Simulation summary

cubic NbIr3 (Pm-3m, #221), substitutional Bi impurity at the Ir site, sublattice concentration 1/24 by SevenNet-0 (machine-learned potential) -> ΔE_sub 2.74 eV
CaRuGa2 (R-3m), (11-20) surface, 10.5 Å film by DFT-r2SCAN -> average nearest-neighbour interatomic distance 2.625 angstrom, z_max − z_min of the slab's atomic positions 8.460 angstrom, closest atom–atom distance 2.434 angstrom
MgZr12Al3 (P4/mmm, tetragonal), tin atom occupying an aluminum lattice site (Sn(Al)) (site 1 of 2), 1 in 6 by DFT-HSE06 -> near-Fermi-level density of states (DOS, window half-width ≈ 0.4 eV) 0.719 states/eV per atom
Zr2Sn3MoSe12 (P312, trigonal) by rev-vdW-DF2 -> ρ_calc 5.819 g/cm³, average nearest-neighbour interatomic distance 2.666 angstrom, cell parameter a 6.653 angstrom, c lattice constant 11.78 angstrom, average nearest-neighbor distance around Sn (CN = 6) 2.775 angstrom, average nearest-neighbor distance around Mo (CN = 6) 2.567 angstrom
Y2Te3 (diyttrium tritelluride) (Fddd, orthorhombic), (001)-oriented surface, 12.9 Å film by AM05 -> calculated E_g 1.06 eV
ZrFeRhGa (F-43m) by DFT-PBEsol -> formation energy from the elements -0.60 eV/atom
Y6Ni2Li3CuAl6 (P-6, hexagonal) by DFT-PBEsol -> formation energy from the elements -0.36 eV/atom
CaLa2Pt2 (P4/mbm, tetragonal), neutral vacancy on the platinum sublattice (V(Pt)), 30-atom cell by r2SCAN+SOC -> near-Fermi-level density of states (DOS, window half-width ≈ 0.4 eV) 0.816 states/eV per atom
(001) Au12Ge surface (Im-3, cubic), 11.5 Å film by HISS (remark: doubtful) -> near-Fermi-level density of states (DOS, window half-width ≈ 0.2 eV) 0.302 states/eV per atom
Mn2Fe2PtNi (Amm2, orthorhombic) by DFT-PBEsol (remark: doubtful) -> near-Fermi-level density of states (DOS, window half-width ≈ 0.4 eV) 1.149 states/eV per atom, spin polarization near the Fermi level -9.30 %, maximum site-projected spin moment 2.246 μ_B
CaNi2RuO6 (R3), neutral He interstitial, 40-atom cell by DFT-PBEsol (remark: doubtful) -> near-Fermi-level density of states (DOS, window half-width ≈ 0.4 eV) 0.565 states/eV per atom, spin polarization near the Fermi level -1.14 %, net spin magnetisation per cell 7.52 μ_B, maximum site-projected spin moment 1.135 μ_B
(110) ordered Hf0.5Ti0.5Ge2 surface (C2/m, monoclinic), 5.9 Å film by PET-OMat-S (machine-learned potential) -> γ_surf 0.99 J m-2
BaCaMn4Bi4 (Pm, monoclinic) by DFT-r2SCAN (remark: not the ground state) -> ρ_calc 7.292 g/cm³, average nearest-neighbour interatomic distance 2.965 angstrom, cell parameter a 8.089 angstrom, length of lattice vector b 4.277 angstrom, c lattice constant 8.164 angstrom, cell angle beta (conventional cell) 96.16 degrees
Ba8Pt3Pd2 (C2/m, monoclinic), neutral palladium-on-platinum antisite (Pd(Pt)) (site 2 of 2), 26-atom cell, from the pure elements by DFT-PBEsol -> formation enthalpy 0.56 eV
1T-PtS2 (P-3m1), Nb substituting for Pt, 1 in 9 by DFT-HSE06 (remark: doubtful) -> calculated largest energy gap near the Fermi level 0.650 eV; vs experimental value: undoped PtS2 (P-3m1): band gap 0.95 eV (layer-type structure)
Zr3TiAs4 (P3m1) by DFT-PBEsol -> V/N 19.1 A^3/atom
KMnCl3 (P-1) by r2SCAN+rVV10 -> maximum site-projected spin moment 4.378 μ_B; vs experimental value: KMnCl3 (β, Pnma): ordered moment 3.78 μB (for Mn, spiral magnetic structure)
CsKLiAlH6 (F-43m, cubic) by DFT-HSE06 -> formation energy from the elements -0.26 eV/atom
YMnSiN, (100) film, about 7 Å thick (on the ordered crystal's own axes), with Ni for the outermost Mn by DFT-r2SCAN (remark: doubtful) -> vacuum work function 3.33 eV
La3ScAs4Te4 (Pm) by CAM-B3LYP (remark: doubtful: it includes the strain energy of another functional's geometry) -> E_mix (ref. ScAsTe and LaAsTe, both Pnma) 22.67 meV per atom
Ir2NiCu2Al3 (Cmm2), neutral Ir-on-Cu antisite, 32-atom cell by DFT-r2SCAN -> average displacement of first-nearest-neighbor atoms away from the defect site 0.023 angstrom, largest host-atom relaxation distance 0.148 angstrom
SrIn2I4 (C2/m, monoclinic) by r2SCAN+rVV10 -> cell parameter a 15.24 angstrom, length of lattice vector b 4.735 angstrom, c lattice constant 10.35 angstrom
Ca2PtNi3 (R-3m, rhombohedral), strontium atom occupying a calcium lattice site (Sr(Ca)), 1 in 8 by DFT-HSE06 (remark: doubtful: it includes the strain energy of another functional's geometry) -> ΔE_sub 0.53 eV
Li3SbS4 (lithium tetrathioantimonate) (I-42m, tetragonal), tin atom occupying an antimony lattice site (Sn(Sb)), 1 in 8 by DFT-r2SCAN -> ΔE_sub 0.76 eV
Sn2PtSe6 (P-31m, trigonal), two-dimensional crystal, 2 layers by DFT-HSE06 -> calculated lowest direct band-gap energy E_dir 1.946 eV
BaNiO3 (barium nickel trioxide) (P63mc, hexagonal), (11-20)-oriented surface, 8.4 Å film by DFT-PBEsol -> E_vac − E_VBM 4.87 eV
Ca2NiWO6 (P21/c), (010) surface, 11.0 Å film by vdW-DF-cx -> E_vac − E_CBM 4.51 eV
Mo4Cr3WMn4Al4 (P-43m, cubic) by DFT-PBEsol -> ρ_calc 8.310 g/cm³, average nearest-neighbour interatomic distance 2.553 angstrom, cell parameter a 5.945 angstrom, average nearest-neighbor distance around Cr (CN = 8) 2.561 angstrom, average nearest-neighbor distance around W (CN = 8) 2.614 angstrom
Ag3PtF7 (Cm), neutral Pt-on-Ag antisite (8-fold site), 33-atom cell, from the pure elements by BLYP (remark: doubtful: it includes the strain energy of another functional's geometry) -> formation enthalpy 2.74 eV
Ag2NiCr2Se6 (C2/m, monoclinic), neutral nickel-on-chromium antisite (Ni(Cr)), 33-atom cell, from the pure elements by r2SCAN+rVV10 (remark: doubtful: it includes the strain energy of another functional's geometry) -> formation enthalpy 1.35 eV
(010) Cu2InSe2S surface (Cc, monoclinic), 5.9 Å film by PET-OMat-S (machine-learned potential) -> γ_surf 0.41 J m-2
BaNpP2O8 (C2/c, monoclinic), neutral vacancy on the neptunium sublattice (V(Np)), 48-atom cell by DFT-PBEsol -> net spin magnetisation per cell 5 μ_B, maximum site-projected spin moment 1.715 μ_B